Computed values

thermal ALD of Ru on Ru(0001) from Ru(dmpd)2, then O2, then H2, doses: 10 Pa for 2 s then 100 Pa for 10 s then 100 Pa for 10 s, with 5 s purges, dmpd: 2,4-dimethylpentadienyl
functional: a mean-field microkinetic model on RPBE//rev-vdW-DF2 (worse than guessing on published processes)
remark: this model missed its lab check; the model has no sink for the precursor's carbon, so any that stays limits growth; no growth of Ru, with solid RuO2 favoured; that may be false, as this functional puts deposition too far uphill
net per-cycle Ru growth at 100 °C: 0.00 atoms/nm²

Ru3(CO)12 → SiCl4 → H2 thermal ALD cycle for RuSi on the Ru/Si-terminated RuSi(110) substrate (CsCl structure type), doses: 10 Pa for 2 s then 100 Pa for 10 s then 100 Pa for 10 s, with 5 s purges
functional: a mean-field microkinetic model on RPBE//rev-vdW-DF2 (worse than guessing on published processes)
remark: this model missed its lab check; growth from the precursor alone may be false; the model has no sink for the precursor's carbon, so any that stays limits growth; unlimited, CVD-like growth from an endless supply of gas, off the film's composition
net per-cycle Ru growth at 400 °C: 140000 atoms/nm²
net per-cycle Si growth at 400 °C: 0.00 atoms/nm²